DFT results

PBEsol on r²SCAN geometries gives Mg solute atom at an Ir lattice site, coherent TB on (111), in iridium (Fm-3m) (remark: not checked against measurements) a segregation energy (on the site nearest the fault plane, negative if bound) of -0.178 eV.
DFT (r2SCAN) gives interstitial N paired with Si substituting for Cu in copper (Fm-3m) (108-site supercell, pair distance 1.73 Å, no shared host neighbors, N coordinated to 5 Cu) a shortest N-Cu distance of 1.96 Å.
r²SCAN+rVV10 gives one Ni atom on free-standing graphene with a divacancy whose 4 rim atoms are replaced by N (remark: not checked against measurements; the atom falls into the opening, which then holds it; leaving the opening costs more) a barrier to pass through the sheet from where it lands of 0.00 eV.
r²SCAN+rVV10//rev-vdW-DF2 predicts that the decomposition of adsorbed MoO$_2$(NH$_2$) to adsorbed MoO$_2$ and NH$_2$ over the Mo/N-terminated (001) surface of β-Mo$_2$N (remark: the same calculation in rev-vdW-DF2 missed its lab check) has an activation barrier from the adsorbed reactant of 0.65 eV.
transition-state theory on optB88-vdW//r²SCAN+rVV10 predicts that the reaction [C5H7O2]* + HfCp2Me2 → Me* + [C5H7O2]Hf(C5H5)2Me* (HfCp2Me2 = bis(cyclopentadienyl)dimethylhafnium) at a full inhibitor layer of acetylacetone (enol) (bound by Hacac + OH* → C5H7O2* + H2O; 3.3 per nm²), less one molecule per cell, on amorphous HfO$_2$ with 6.7 OH per 100 Å² of surface (at a gas pressure of 10 Pa, in a 1.19 nm² simulation cell) (remark: not checked against measurements; a product has no bond to the surface, and might desorb; an unconfirmed saddle; one patch of a glass that a learned potential made; the product can fall back, so it assumes a further step that takes 1 s; with estimated vibrations) has a log10 of the net rate per site in s⁻¹, ignoring competing reactions (150 °C) of -14.0, a log10 of the net rate per site in s⁻¹, ignoring competing reactions (250 °C) of -14.3 and a log10 of the net rate per site in s⁻¹, ignoring competing reactions (350 °C) of -14.5.
HSE06-D3(BJ)//r²SCAN+rVV10 gives the etch step F2(g) → F (on a further Si) + F (on the site's neighbour Si), with the surface's As-Si and Si-Si parted (the first reaction of F2 near the Si-Si back bond of (*Si)2(*SiF)SiF; doped with As; As in place of a subsurface Si, two bonds from the site) on Si(100)-(2×1), with one F on each dimer atom (1.18 nm² cell) (remark: a state is metallic, and so sensitive to the k-mesh; its electronic state is in doubt; its k-points omit Γ, so the gap may be too wide) a calculated gap of the thin slab with its surface states (before the step) of 0.00 eV.
HSE06 on r²SCAN geometries predicts that an O atom (neighbours Zn at 1.92 Å (which has 4 O), Zn at 1.94 Å (4 O), Ga at 1.95 Å (5 O), Zn at 2.05 Å (5 O); 2.42 Å from the defect) at interstitial H (charge -1; as H on metal; nearest metals Ga at 1.6 Å, Ga at 2.0 Å, Zn at 2.6 Å, Zn at 3.1 Å and In at 3.3 Å) in amorphous In-Ga-Zn-O (In:Ga:Zn = 2:1:3) (remark: such values missed their lab check; a learned potential made the glass; usually not the lowest form at this charge; the sign means little, as η is near 1) has a quadrupole coupling C_Q of ¹⁷O of -2.67 MHz and a field-gradient asymmetry η of 0.91.
HSE06-D3(BJ)//r²SCAN+rVV10 predicts that the reaction NH3(g) → NH2* + H* (dissociative adsorption; NH2 goes to the Ga rest atom and H to the Ga adatom) at an adatom and the nearest rest atom (bare Ga and bare Ga) on clean GaN(0001)-2×2 with Ga adatoms (1.05 nm² cell) (remark: not checked against measurements) has an adsorption energy before reaction (negative if bound) of -1.86 eV and a reaction energy (from the separated reactants to the product) of -1.35 eV.
rev-vdW-DF2 gives the reaction C2* → 2 C* on Ru(0001) precovered with 11.8 F per nm² (1.02 nm² of surface per periodic cell) (remark: not checked against measurements; the layer rearranges into a higher form than its reference, and a lower one may exist) a reaction energy (each species adsorbed separately) of 0.02 eV.
r²SCAN ΔSCF on HSE06 geometries predicts that an O atom (bonded to 2 Zr at 2.03 to 2.10 Å and 1 Hf at 2.15 Å; 5.8 Å into the orthorhombic Hf0.5Zr0.5O2 from the interface) in a stack of orthorhombic Hf0.5Zr0.5O2(100) on amorphous SiO2 (remark: atoms' shifts narrowly missed their lab check; one small model of the interface; the alloy is an ordered stand-in) has a core-level O 1s binding-energy shift (relative to the mean line inside the orthorhombic Hf0.5Zr0.5O2) of -0.09 eV.
HSE06-D3(BJ)//r²SCAN+rVV10 with a ωB97M-V cluster correction predicts that the reaction O-SiHMe2* + H → O-SiHMe(CH2)* + H2 (hydrogen abstraction by a radical; following O-H* + SiH2Me2 → O-SiHMe2* + H2; the grafted Si is bonded to one O of the surface) on α-cristobalite SiO$_2$(101) surface with 4.9 single silanol groups/nm² (calculated in a cell of 1.63 square nanometers) (remark: not checked against measurements) has an activation barrier (from the adsorbed state) of 0.54 eV, a transition-state energy (relative to the separated reactants) of 0.50 eV, a reverse barrier (from the adsorbed products) of 0.52 eV and an overall barrier (largest rise from any state to a later one, desorption included) of 0.54 eV.
RPBE//rev-vdW-DF2 gives SiH$_2$I on the Mo/Si-terminated (110) surface of tetragonal MoSi$_2$ (remark: the same calculation in rev-vdW-DF2 missed its lab check; some starts fell apart, so it may be short-lived) a formation energy (against SiH4(g), HI(g) and H2(g)) of -1.53 eV.
r²SCAN-D4//ωB97X-D3(BJ) gives the gas-phase dissociative ionization e⁻ + 4-CF3C6H4NH2 → C7H5F3N⁺ (SMILES [NH]c1ccc(C(F)(F)F)cc1) + H + 2 e⁻ (parent molecule: 4-(trifluoromethyl)aniline) a thermochemical threshold energy at 0 K of 12.36 eV.
dielectric-dependent range-separated hybrid r²SCAN predicts that substitutional defect Cl_Se in an unsupported 1T-PtSe$_2$ sheet one monolayer thick has a highest stable charge of 1 e and a lowest stable charge of -1 e.
r²SCAN+rVV10 gives wurtzite-structure AlN containing 8.33 at.% calcium and 8.33 at.% zirconium relative to total cations ((0001) layer biaxially strained by +1%, one Al$_{40}$Ca$_4$Zr$_4$N$_{48}$ quasirandom cell, no configurational averaging) (remark: not checked against measurements) a lattice constant a of 3.239 Å and a lattice constant c of 5.006 Å.
r²SCAN-D4//PBE0-D3(BJ) predicts that the gas-phase reaction SeH(NHtBu) → SeH(NH2) + Me2C=CH2 (remark: not checked against measurements) has a reaction enthalpy at 298 K of 75.0 kJ/mol.